When Sc$_{2}$Y$_{2}$GaN$_{5}$ [No. 166] (on the lattice of Sc2In2GaN5) is calculated with PBEsol0, the computed minimum direct band gap is 2.602 eV, the Hill-averaged shear modulus G$_{H}$ is 151.1 GPa, the VRH Young's modulus is 382.7 GPa, the elastic tensor component C$_{11}$ is 466.2 GPa, the elastic tensor component C$_{12}$ is 185.5 GPa and the elastic tensor component C$_{13}$ is 166.5 GPa. We ran r2SCAN meta-GGA on In$_{6}$AlSb$_{7}$ [No. 160] (+1.5% uniaxial strain along [1-100]) (remark: doubtful: the gap is so narrow that the bands may be crossed or inverted) and found that its computed minimum direct band gap is 0.135 eV. When LuAsO$_{4}$ [No. 125] is calculated with r2SCAN meta-GGA, the computed minimum direct band gap is 3.967 eV. When In3Ga3AsN5 [Pm] is calculated with r2SCAN+D3(BJ), the computed minimum direct band gap is 0.584 eV.